{"formula": "manganese dioxide (MnO2)", "sg": "I4/m", "xc": "r2SCAN+U", "mean Bader charge (Mn) [e]": 2.03, "mean Bader charge (O) [e]": -1.01}
{"formula": "Sn2Y5Si2", "sg": "Cmce", "xc": "r2SCAN meta-GGA", "mean Bader charge (Y) [e]": 1.57, "mean Bader charge (Sn) [e]": -1.92, "mean Bader charge (Si) [e]": -2.01}
{"formula": "ScTiIrZn", "sg": "F-43m", "xc": "r2SCAN meta-GGA", "mean Bader charge (Sc) [e]": 1.59, "mean Bader charge (Ti) [e]": 1.40, "mean Bader charge (Ir) [e]": -2.45, "mean Bader charge (Zn) [e]": -0.53}
{"formula": "thallium metaphosphate (TlPO3)", "sg": "P2_1/c", "xc": "r2SCAN meta-GGA", "mean Bader charge (Tl) [e]": 0.85, "mean Bader charge (P) [e]": 3.84, "mean Bader charge (O) [e]": -1.56}
{"formula": "NpNaRb2Cl6", "sg": "P2_1/c", "xc": "r2SCAN+U", "mean Bader charge (Rb) [e]": 0.88, "mean Bader charge (Na) [e]": 0.89, "mean Bader charge (Np) [e]": 2.10, "mean Bader charge (Cl) [e]": -0.79}
{"formula": "Pt2PdCs2S4", "sg": "Fmmm", "xc": "r2SCAN+rVV10", "mean Bader charge (Cs) [e]": 0.81, "mean Bader charge (Pd) [e]": 0.29, "mean Bader charge (Pt) [e]": 0.15, "mean Bader charge (S) [e]": -0.55}
{"formula": "ScCe2Rb2S6", "sg": "C2/m", "xc": "r2SCAN+rVV10", "mean Bader charge (Rb) [e]": 0.82, "mean Bader charge (Ce) [e]": 1.95, "mean Bader charge (Sc) [e]": 1.89, "mean Bader charge (S) [e]": -1.24}
{"formula": "CrGeSe4", "sg": "C2/m", "xc": "r2SCAN+rVV10", "mean Bader charge (Cr) [e]": 1.22, "mean Bader charge (Ge) [e]": 1.00, "mean Bader charge (Se) [e]": -0.56}